Computed values

Formula; Space group; lab value; Functional; ΔHf [eV/atom]
strontium palladium phosphide Sr2Pd4P3; I-4m2; -; DFT-r2SCAN; -0.97
Mg-Tl compound MgTl3; Pm-3m; -; DFT-r2SCAN; 0.04
gallium tin bromide GaSn2Br5; P-1; -; r2SCAN+rVV10; -0.74
chalcopyrite silver gallium selenide; -; formation enthalpy -239.4 kJ/mol (298 K, EMF); DFT-HSE06; -0.58
Ba2MgMoO6; Fm-3m; -; DFT-HSE06; -2.67
yttrium beryllium aluminum boride YBeAl2B; I4mm; -; DFT-r2SCAN; -0.36
francium rubidium tin fluoride FrRb2SnF7; P4/mbm; -; DFT-r2SCAN; -2.96
potassium sodium rhodium hydride KNaRhH5; Pmmm; -; DFT-r2SCAN; -0.34
Li3Pt4Al; P-6m2; -; DFT-r2SCAN; -0.63
YHS; P-6m2; -; DFT-HSE06; -1.73
CaTeBrF; P222_1; -; r2SCAN+rVV10; -2.42
rubidium silver telluride RbAgTe; I4_1md; -; r2SCAN+rVV10; -0.71
GaBrCl; C2/m; -; r2SCAN+D4; -1.04
KSr2SbTe4; C2/m; -; r2SCAN+rVV10; -1.25
Mg-Hg-Pb compound Mg3Hg4Pb; P4/mmm; -; DFT-PBEsol; -0.22
sodium platinum hydride Na2PtH3; Immm; -; DFT-r2SCAN; -0.39
Ba2NCl; R-3m; -; r2SCAN+rVV10; -1.66
barium iridium phosphide BaIr2P2; I4/mmm; -; optB86b-vdW; -0.87
tetragonal perovskite barium titanate; -; formation enthalpy -1659.8 kJ/mol (298 K); DFT-HSE06; -3.23
Sc4GeAs3; Pm-3m; -; DFT-r2SCAN; -1.35
SbBO4; I-4; -; r2SCAN+rVV10; -1.77
HoOI; P4/nmm; -; r2SCAN+D4; -3.08
nickel palladium antimonide NiPdSb2; P-3m1; -; DFT-PBEsol; -0.38
KZrS2; P63/mmc; -; DFT-r2SCAN; -1.75
NiAs-type platinum monobismuthide; -; -; DFT-r2SCAN; -0.28
CuTe2I; P2_1/c; -; HSE06+D3; -0.15
Sr3O2(O2); C2/m; -; DFT-r2SCAN; -2.57
rhenium cobalt aluminum germanide ReCo2Al3Ge2; P-1; -; DFT-r2SCAN; -0.23
Nd-Ir-Pt-Be compound NdIrPt2Be2; Pmma; -; r2SCAN+rVV10; -0.92
Ge4Ir6As4S9; Cmc2_1; -; DFT-r2SCAN; -0.58
Ba3Sr2Ge3; P1; -; DFT-r2SCAN; -0.63
Cs3H(SH)2; C2; -; DFT-r2SCAN; -0.74